Computed values

γ-titanium monoaluminide (P4/mmm) by PBEsol+SOC -> D(E) averaged from about 0.4 eV below to about 0.4 eV above EF 0.894 states/eV per atom
AgAl4CuNi6 (I4/mmm) by LAK (remark: doubtful: it includes the strain energy of another functional's geometry) -> mixing energy relative to Ni3CuAl2 and Ni3AgAl2 in the P4/mmm structure 22.84 meV/atom
permingeatite (Cu3SbSe4), point defect Mn_Sb, 1 out of 4 by PBEsol -> energy of substitution -0.25 eV
Fe2HfO6Pb (Amm2), point defect H_O (next to 1 Fe and 1 Hf), 16.7% H-doped by HSE06 (remark: not the ground state) -> unit-cell edge length a 6.924 Å, b-axis lattice constant 5.861 Å, c-axis length 8.872 Å, mean dopant–neighbour distance over the 2 closest atoms 1.957 Å, relative change in volume per atom 0.222 %
Mg2SiO4 (dimagnesium silicate) (Fddd), (010) facet, 7.0 Å thick by r²SCAN+D3(BJ) -> valence band maximum below the vacuum level 7.48 eV
BrIO2Y2 (P4mm) by rVV10 -> electron effective mass m* 0.51 m_0
H8KN3 (C222_1), point defect O_N (3-fold site), 1 out of 18 by r²SCAN -> unit-cell edge length a 7.024 Å, b-axis lattice constant 10.11 Å, c-axis length 6.611 Å, mean dopant–neighbour distance over the 3 closest atoms 1.389 Å, relative change in volume per atom 5.649 %
(100) CsCuNa2S2 surface (I4/mmm), 7.4 Å thick by HSE06 (remark: doubtful: the cells may differ in a second way, such as a distortion that only some of them made, so their differences needn't come from the stated change) -> valence band maximum below the vacuum level 4.36 eV